crystal & space group & system & method & remark & result \\
\hline
gas-phase SiCl3(hfac) → SiCl3 + hfac & - & hfac: hexafluoroacetylacetonato & r2SCAN-D4//ωB97X-D3(BJ) & not checked against measurements & bond cleavage energy at 0 K 3.91 eV \\
gas-phase dissociation SnCl3(hfac)⁺ → SnCl3 + hfac⁺ (rearranged) & - & hfac: hexafluoroacetylacetonato & ωB97M-V//ωB97X-D3(BJ) & not checked against measurements & energy change on dissociation at 0 K 3.11 eV \\
the reaction HfHNCl* → HfHCl* + N* on Hf/N-terminated HfN(100) & - & - & harmonic transition-state theory on r2SCAN+rVV10//rev-vdW-DF2 & the same calculation in rev-vdW-DF2 missed its lab check on barriers & log10 of the forward rate constant in s⁻¹ at 200 °C -20.6; log10 of the forward rate constant in s⁻¹ at 300 °C -14.8; log10 of the forward rate constant in s⁻¹ at 400 °C -10.7; log10 of the site-normalized backward rate constant in s⁻¹ at unit coverages, 300 °C 6.9 \\
the reaction HCOOH* → COOH* + H* on Ir(211) precovered with 1.6 hfac per nm² & - & 1.82 nm² cell, hfac: hexafluoroacetylacetonate & RPBE//rev-vdW-DF2 & the barrier may be too high, as the path starts above the reactants' lowest state; the path may rise further; any barrier to entering the layer is left out; only an estimate, as no saddle converged & transition-state energy referenced to the vapor-phase reactant 0.02 eV \\
(21-31) twin boundary in hcp Ru with Ge solute & - & substituting on the most compressed Ru site, one solute atom per 0.93 nm² & r²SCAN & this method missed its lab check & energy change on moving the solute from a substitutional site in bulk Ru to the segregation site -0.21 eV \\
α-quartz SiO2 & P3221 & Zr on Si's site next to interstitial O, charge +1, spin 1/2, about C1 symmetry, nucleus: O with 1 O at 1.31 Å and 1 Si at 1.71 Å, 1.31 Å from the atom with the most spin & r2SCAN on HSE06 geometries & - & ¹⁷O quadrupolar coupling constant CQ -13.0 MHz; spin-up minus spin-down electron count in the atom's Voronoi cell 0.328 electrons \\
thermal ALD of Mo on Mo(110) from Mo(CO)6, then chd & - & doses: 10 Pa for 2 s then 100 Pa for 10 s, with 5 s purges, chd: 1,3-cyclohexadiene & a mean-field microkinetic model on rev-vdW-DF2 (worse than guessing on published processes) & this model missed its lab check; the model has no sink for the precursor's carbon, so any that stays limits growth; saturation is unsure, as dense layers rebuild the surface; no growth of Mo, with solid C favoured; that may be false, as this functional puts deposition too far uphill; not yet steady & net per-cycle Mo growth at 100 °C 0.014 atoms/nm² \\
SiO2 layer on the (1-100) surface of GaN & - & Si atom (bonded to 3 O at 1.57 to 1.85 Å and 1 N at 1.79 Å; 2.2 Å from the defect's centre; 0.7 Å into the amorphous SiO2 from the interface) at an O vacancy (charge +2; 1.4 Å into the amorphous SiO2 from the interface) in a stack & PBEsol ΔSCF on HSE06 geometries & atoms' shifts narrowly missed their lab check; one small model of the interface; the frozen core made Si's shifts 12% too large in test molecules & ΔBE(Si 2p), final-state component, w.r.t. avg. BE inside defect-free a-SiO2 -0.85 eV \\
β-Ga2O3 & C2/m & Bi substituting for Ga (BiGa), charge +1, spin 1/2, on the Ga site with 6 O at a mean 2.00 Å, about Cs symmetry, nucleus: Ga with 6 O at 1.93 to 2.09 Å, 5.52 Å from the atom with the most spin, mean of 2 alike & PBEsol on HSE06 geometries & the isotropic part lacks core polarization & A_iso(⁶⁹Ga) 27.4 MHz; anisotropic part (A∥ − a_iso)/2 of the ⁶⁹Ga hyperfine interaction 0.15 MHz \\
dissociative electron ionisation of isolated TaF4(NiPr2) (products: TaF4, rearranged NiPr2⁺, 2 e⁻) & - & - & r2SCAN-D4//ωB97X-D3(BJ) & not checked against measurements & thermochemical onset at 0 K 8.39 eV \\
MgAl2O4 spinel & - & Sb substituting for Mg (SbMg) & r²SCAN & - & QTAIM charge of the Sb atom with the defect in the +3 charge state 2.93 e; QTAIM charge of the Sb atom with the defect in the +2 charge state 2.43 e; QTAIM charge of the Sb atom with the defect in the +1 charge state 2.01 e; QTAIM charge of the Sb atom with the defect in the 0 charge state 1.38 e; QTAIM charge of the Sb atom with the defect in the -1 charge state 0.75 e \\
reaction N2H4* → 2 NH2* on Rh(111) precovered with 1.3 hfac per nm² & - & 1.57 nm² cell, hfac: hexafluoroacetylacetonate & optB88-vdW//rev-vdW-DF2 & the same calculation in rev-vdW-DF2 missed its lab check on clean surfaces' barriers & activation barrier relative to the adsorbed reactant 0.56 eV; activation energy of the reverse reaction from the separately adsorbed products 1.72 eV \\
TaB2 & P6/mmm & Mo diffusion via vacancies, on Ta's site, paired with a vacancy of Ta & optB86b-vdW on r2SCAN geometries & not checked against measurements & solute–vacancy binding enthalpy at 0 K (positive when the pair is bound) 0.05 eV \\
adsorbate-free Ta(110) & - & Cl atom (bonded to 3 Ta of the surface) of reacted TaCl5 (split into Cl3Ta (on Ta) and 2 × Cl (on Ta)), coverage 0.81 per nm² & RPBE ΔSCF on r2SCAN+rVV10 geometries & its lab check passed, but had no case like this; other products may be lower & Cl 2p3/2 BE (vs. EF, one-point calibration to experiment) 199.71 eV \\
solid Fe(C11H16BO2)(C5H5) (C11H16BO2 has SMILES CC1(C)OB([c-]2cccc2)OC1(C)C) & - & molecular crystal, space group P21/c, 4 formula units per primitive cell & r2SCAN-D4//rev-vdW-DF2 & the same calculation in rev-vdW-DF2 missed its lab check on differences between like compounds & static-lattice sublimation energy 109.5 kJ/mol; enthalpy of sublimation at 298 K, estimated as the static sublimation energy minus 2RT 104.5 kJ/mol; dispersion component (D4) of the static energy of sublimation 70.9 kJ/mol \\
rock salt-type GaN:Be,Hf (12.5% Be, 12.5% Hf, relative to all cations) & - & stress-free, one quasi-random Ga36Be6Hf6N48 cell & r2SCAN+rVV10 & - & mean net Bader charge of Ga 1.74 e; mean net Bader charge of Hf 2.45 e; mean net Bader charge of Be 1.73 e; mean net Bader charge of N -1.82 e \\